Simulation summary

According to r2SCAN, orthorhombic barium strontium titanium oxide (Ba2SrTi3O9) (Amm2) (biaxial ε_∥ = -1.5%, (010) plane) has a hole mass (harmonic mean over directions) of 1.220 m_e. According to LDA, cubic beryllium mercury selenide (Be3HgSe4) (P-43m) has a hole mass (harmonic mean over directions) of 0.372 m_e, a shear modulus (Hill average) of 35.08 GPa, a Young's modulus (Hill average) of 91.25 GPa, an elastic constant C11 of 110.7 GPa and an elastic constant C12 of 59.02 GPa. According to PBEsol, a nanosheet of ordered SnSe0.75Te0.25 (in-plane strain: +2.25%, biaxial) (remark: doubtful) has a hole mass (harmonic mean over directions) of 0.121 m_e. At the r2SCAN level, tetragonal bismuth gallium aluminum nitride (BiGa2AlN4) (I-4) shows a hole mass (harmonic mean over directions) of 1.194 m_e.